According to ωB97X-D3(BJ), gaseous Si(NMe2)2(OMe)⁺ (singlet, cation of: bis(dimethylamido)(methoxo)silicon) has a ZPE correction of 5.789 eV.
According to ωB97X-D3(BJ), gaseous AlMe2(vinyl)⁺ (doublet, cation of: dimethyl(vinyl)aluminium) has a ZPE correction of 3.013 eV.